Calculated properties

- Ni₂VSi₃ (P-4m2): r2SCAN-L D(E) averaged from about 0.4 eV below to about 0.4 eV above EF 0.635 states/eV per atom
- (010) Si surface (P2₁/m), hydrogen-terminated film, 9.6 Å thick: HSE valence band maximum below the vacuum level 5.34 eV
- InMg₂Ba₆ (Fmmm): GGA-PBEsol formation enthalpy -0.15 eV/atom
- MgCd4Hg3S8 (P3m1), neutral Cd vacancy (site 2 of 4), 48-atom cell: GGA-PBEsol calculated E_gap (HOMO-LUMO) 0.000 eV
- BeP₂ (P2₁/c): r2SCAN+D3(BJ)-ATM mean atomic volume 16.0 Å³/atom
- In₅NiRh₄ (P4/mmm): r2SCAN+rVV10 formation enthalpy -0.45 eV/atom
- NbTaSc₂Ge₂, (001) thin film, ≈15-Å-thick layer: optB86b-vdW work function Φ 2.88 eV
- Mg2Rh3Si (Cmmm), neutral Mg vacancy (next to 4 Mg, 8 Rh and 2 Si), 36-atom cell, from the pure elements: r²SCAN formation energy 2.98 eV
- (110) Ga₂Au₃Y surface (C2/m), 8.5 Å thick layer: DFT-LDA (remark: doubtful: it includes the strain energy of another functional's geometry) surface energy per unit area 1.31 J/m^2
- (010) LaO₂ surface (C2/m), 10.2 Å thick layer: GGA-PBEsol EA 1.09 eV
- AuBaGe (P2₁3): SOGGA D(E) averaged from about 0.4 eV below to about 0.4 eV above EF 0.491 states/eV per atom
- D03 GaFe₃ (Fm-3m), substitutional scandium on the gallium site (Sc_Ga), 25% Sc-doped: r²SCAN D(E) averaged from about 0.4 eV below to about 0.4 eV above EF 0.615 states/eV per atom, degree of spin polarisation around EF -50.20 %, net spin magnetization integrated over the cell 29.74 μ_B, largest local magnetic moment (spin contribution) 2.795 μ_B
- GaIn₄Sc₅ (P4/mmm): SevenNet-0 (machine-learned potential) GH 13.38 GPa, Young's modulus (Voigt–Reuss–Hill average) 37.77 GPa, elastic stiffness constant C11 80.17 GPa, elastic stiffness constant C12 58.20 GPa, elastic stiffness constant C13 71.84 GPa, elastic stiffness constant C33 88.30 GPa
- Sn2OFBr (Cmme): HSE mean atomic volume 20.6 Å³/atom
- TaMo2Si6 (C2/m), (100) surface, 5.9 Å film: r²SCAN D(E) averaged from about 0.2 eV below to about 0.2 eV above EF 0.362 states/eV per atom
- Ga₇InP₆Sb₂ (Pm), substitutional tellurium on the antimony site (Te_Sb) (next to 3 Ga and 1 In), on 1 of 4 sublattice sites: r²SCAN (remark: doubtful) substitution energy E_sub 0.41 eV